Computed values

crystal	space group	method	remark	energy of mixing from TaCo3 and TaGa3 in the I4/mmm structure [meV/atom]
Co1 Ga2 Ta1	F222, #22	optB88-vdW	doubtful: it includes the strain energy of another functional's geometry	86.61
Co2 Ga1 Ta1	I4/mmm, #139	r²SCAN	doubtful: the cell and its end members may not have kept one structure	-284.7